Simulation summary

Ag5Ge [C2/m] / DFT (PBEsol) / mean distance from the Ag site to its first shell of neighbours 2.947 Å
Nb5Fe [No. 12] / SevenNet-l3i5 (machine-learned potential) / volume 17.3 Å³/atom
PdCoNi2B4 [No. 6] / DFT (PBEsol) / density of states within about 0.2 eV of the Fermi level 0.521 states/eV per atom
TaNb3C2N2 [P3m1] / r²SCAN+rVV10 / volume 11.1 Å³/atom